First-principles data

## SnCd$_{2}$Se$_{2}$Te (P$\bar{3}$m1, no. 164), constrained to the SnGe$_{2}$Se$_{2}$Te lattice
RPBE results
density of states within about 0.2 eV of the Fermi level: 0.125 states/eV per atom